compound; space group; system; functional; remark; defect formation energy [eV]
triclinic ordered Si0.5Ge0.5; P1; V_Si⁰ (site 3 of 6), supercell size: 24 atoms, chemical potential limit: Si-rich; PBE; doubtful: the cell, or its vacuum, may be too small for this result; 2.6
orthorhombic Pb2TiHfO6; Pmm2; O_i⁰, 30-atom cell, μ_i = μ_i(pure element); PBE; doubtful: it includes the strain energy of another functional's geometry; 1.6
t-tellurium; -; Li_i⁰, 27-atom cell, μ_i = μ_i(pure element); PET-OMat-S+D3(BJ) (machine-learned potential); -; -0.7
langasite-type Sr3Al3Si2TaO14; -; V_O⁰ (next to 1 Al and 1 Ta), 46-atom cell, μ_i = μ_i(pure element); r²SCAN; -; 6.6
cubic ordered Si0.375Ge0.625; P-43m; Ge_i⁰, supercell size: 32 atoms, chemical potential limit: Si-rich; PBE; -; 3.6
trigonal GaAl2As2Sb; P3m1; Ga_Al⁰ (next to 1 As and 3 Sb), 24-atom cell, μ_i = μ_i(pure element); SevenNet-l3i5 (machine-learned potential); -; 0.1
KPd2O3; R-3m; neutral K vacancy, 24-atom cell, from the pure elements; r²SCAN; -; 3.1
Co3In2S2; R-3m; neutral In-on-Co antisite, 28-atom cell, from the pure elements; r²SCAN; -; 1.5
trigonal WMoS2Se2; P3m1; V_Se⁰ (next to 3 W), 24-atom cell, μ_i = μ_i(pure element); PET-MAD-S 1.6+D3(BJ) (machine-learned potential); -; 3.2
trigonal ordered In0.25Ga0.75Se; P3m1; V_Ga⁰ (site 1 of 3), referenced to the elemental phases, 32 atoms per supercell, biaxial ε_∥ = -1% in (0001); LDA; doubtful: it includes the strain energy of another functional's geometry; 2.5
orthorhombic LiMg14Zr; Amm2; V_Mg⁰ (site 1 of 7), 32-atom cell, μ_i = μ_i(pure element); rev-vdW-DF2; doubtful: it includes the strain energy of another functional's geometry; 0.8
tetragonal In2GaAlN4; I-4; Ga_i⁰, 32-atom cell, μ_i = μ_i(pure element); r²SCAN; doubtful: it includes the strain energy of another functional's geometry; 6.3